At the r2SCAN meta-GGA level, Na2HAt (space group P4/nmm, no. 129) shows an electron eff. mass (ab plane) of 0.62 m_e and a m_e* along c of 0.35 m_e.
According to r2SCAN meta-GGA, scheelite scandium orthovanadate has an electron eff. mass (ab plane) of 2.8 m_e and a m_e* along c of 26 m_e.
At the r2SCAN+rVV10 level, Cu2Br3Cl (space group C2/m) shows an electron effective mass along [010] of 0.78 m_e.
At the r2SCAN+U+rVV10 level, caesium manganese chloride (CsMnCl3) (space group R-3m, no. 166) shows an electron eff. mass (ab plane) of 6.2 m_e.